Calculated properties

first transition state in the aqueous cleavage of the Si-Si bond of SiH2(SiH3)-SiH3 (a cluster model of silicon) by OH⁻, 6 further explicit waters, etchant at 1 mol/L, associative path; at this point: Si-O forms / ωB97M-V/SMD//B3LYP-D4 / Si-Si Wiberg bond order (bond to the leaving group): 0.99 / intrinsic atomic orbital charge on the central Si: 0.30 e / intrinsic atomic orbital charge on the leaving Si: 0.37 e / Si-O Wiberg bond order (forming bond): 0.20